ScInS2 (P63/mmc) by hybrid DFT (HSE06) -> theoretical maximum bandgap in the neighbourhood of the Fermi energy 0.931 eV, theoretical energy of the lowest unoccupied state relative to the highest occupied state 0.931 eV
Cd3S2Se (Fdd2), Sb_Se center, 1 in 4 by hybrid DFT (HSE06) (remark: doubtful) -> cell spin magnetic moment 0.500 Bohr magnetons, maximum local spin moment 0.156 Bohr magnetons
CrTiHf2C4 (C2/m), (010) slab, 6.3 Å film by MACE-MPA-0 (machine-learned potential) -> surface formation energy 2.77 J/m²
TiY3O6 (R3) by MACE-MPA-0 (machine-learned potential) -> compression modulus 139 GPa
Mg5Sc3 (Cmmm), Lu substituting for Sc (14-fold site), 1 in 12 by TPSS (remark: doubtful: it includes the strain energy of another functional's geometry) -> energy of substitution -0.21 eV
Nb4InC2Bi (P-6m2), (11-20) slab, 6.5 Å film by DFT (r2SCAN) -> work function 3.83 eV
GaNiZr4 (P4/mcc), (101) slab, 4.1 Å film by DFT (PBEsol) -> work function 3.72 eV
ReZrSe4 (C2/m), isolated sheet, 2 layers by DFT-LDA -> work function 5.55 eV
Zr4RhGe (I422) by r2SCAN+SOC -> near-Fermi-level density of states (DOS, window half-width ≈ 0.4 eV) 0.937 states/eV per atom
Hg2CdTe3 (I-4m2), (100) slab, 9.2 Å film by DFT (PBEsol) -> surface formation energy 0.20 J/m²
Pt3PdNi7 (P1), neutral Pt vacancy (site 2 of 3), 33-atom cell by DFT-LDA -> near-Fermi-level density of states (DOS, window half-width ≈ 0.4 eV) 1.606 states/eV per atom, spin polarization P close to the Fermi level -48.75 %, cell spin magnetic moment 16.79 Bohr magnetons, maximum local spin moment 0.720 Bohr magnetons
K2PdO2 (Cmc21), neutral O vacancy (7-fold site), 30-atom cell, from the pure elements by DFT (PBEsol) -> formation energy E_f 3.21 eV
MoYRa2O6 (Fm-3m), (110) slab, 8.9 Å film by PET-MAD-S 1.6 (machine-learned potential) -> surface formation energy 1.26 J/m²
Ta2CoSi2 (C2/m) by DFT (PBEsol) -> near-Fermi-level density of states (DOS, window half-width ≈ 0.4 eV) 0.517 states/eV per atom
HgZn3Te4 (Pm), neutral Te vacancy (site 3 of 4), 32-atom cell, from the pure elements by DFT-LDA (remark: doubtful: it includes the strain energy of another functional's geometry) -> formation energy E_f 2.38 eV
YFBr2, neutral V_F center in a sheet, 36-atom cell by HSE12s -> theoretical maximum bandgap in the neighbourhood of the Fermi energy 3.704 eV, theoretical energy of the lowest unoccupied state relative to the highest occupied state 1.337 eV, cell spin magnetic moment 1 Bohr magnetons, maximum local spin moment 0.192 Bohr magnetons